First-principles data

## Sr3AsF3 [No. 221]
r2SCAN+rVV10 results
E_form: -2.8 eV/atom

## Ti2CdCl6 [No. 5]
r2SCAN+U+rVV10 results
E_form: -1.6 eV/atom

## CoLiF4 [No. 109]
r2SCAN+U results
E_form: -2.5 eV/atom

## NaLi(BF4)2 [R32]
HSE results
E_form: -3.1 eV/atom